DFT results

| compound | system | method | remark | charge state of lowest formation energy over the whole Ge band gap [e] |
|---|---|---|---|---|
| vacant O site near the junction of GeO2 with the (111) surface of Ge | d = 3.0 Å from interface 1 into a-GeO2, local coordination 2 × Ge | HSE06 | one site in one model; shallow levels aren't counted | 0.00 |